DFT results

Within DFT-r2SCAN, an O atom (bonded to 1 In, 1 Ga and 2 Zn; to 2 In, 1 Ga and 1 Zn without the defect; 2.45 Å from the defect) at interstitial H (charge -1; as H on metal; nearest metals In at 1.8 Å, Ga at 1.9 Å, In at 2.5 Å, Zn at 2.6 Å and In at 3.2 Å) in amorphous In-Ga-Zn oxide (In:Ga:Zn = 2:3:1) (remark: such values missed their lab check; a learned potential made the glass; usually not the lowest form at this charge; the sign means little, as η is near 1) is found to have a ¹⁷O C_Q of -1.14 MHz and an asymmetry parameter η of the electric field gradient tensor of 0.95.

An O atom (bonded to 1 In and 2 Zn at 1.87 to 2.10 Å) in amorphous In-Ga-Zn oxide (In:Ga:Zn = 2:1:3) (defect-free, quenched sample 4) was studied in r2SCAN with semicore states (remark: such values missed their lab check; a learned potential made the glass), where its ¹⁷O C_Q equals 4.12 MHz.